Computed values

crystal & functional & remark & result \\
\hline
Zr$_{5}$Si$_{3}$ on a Si(100) substrate, with segregated Pt & r²SCAN with HSE06 band edges & this method failed a lab check: a barrier's change on adding atoms & n-type barrier height 0.368 eV; p-type barrier height 0.751 eV \\
cubic AlP(110)/cubic Ge(100) interface, coincidence cell 4 & r²SCAN+rVV10 & - & minimum interfacial distance 2.32 Å; potential step due to the interface dipole -0.0195 eV \\
Fe$_{5}$Si$_{3}$ on a SiGe(110) substrate & r²SCAN with HSE06 band edges & - & n-type barrier height 0.622 eV; p-type barrier height 0.412 eV \\
P63/m Si3N4(10-10) on Pnma LaFeO3(001), fit 2 & r²SCAN+rVV10 with HSE06 band edges & - & valence-band edge of Si$_{3}$N$_{4}$ above that of LaFeO$_{3}$ 1.16 eV; conduction-band edge of Si$_{3}$N$_{4}$ above that of LaFeO$_{3}$ 3.29 eV \\
Fm-3m YH2(111) on Fm-3m CeO2(111) & r²SCAN+rVV10 & this method failed a lab check: work of separation & ideal work of separation 2.64 J/m² \\
F-43m AlP(110) on P-3m1 MgBr2(0001) & r²SCAN+rVV10 & - & ideal work of separation 0.164 J/m²; minimum interfacial distance 3.61 Å; potential step due to the interface dipole 0.126 eV \\
P-3m1 HfS2(0001) on I-4 InPS4(100) & r²SCAN+rVV10 & - & ideal work of separation 0.145 J/m²; minimum interfacial distance 3.33 Å; potential step due to the interface dipole 0.0905 eV \\
cubic TiC(100)/cubic ZnS(110) interface & r²SCAN+rVV10 & - & minimum interfacial distance 2.21 Å; potential step due to the interface dipole -0.753 eV \\